Calculations on a W_Nb center in tetragonal Ti-Ta-Nb-Co compound TiTaNb2Co8 (P-4m2, #115) (1/4 substitution) with DFT (r2SCAN) (remark: doubtful) yield a net spin magnetisation per cell of 23.88 μB.

With DFT (r2SCAN), we obtain for the (10-10) surface of Ca2RuGa3 (P63/mmc) (9.5 Å film) a WF of 2.64 eV.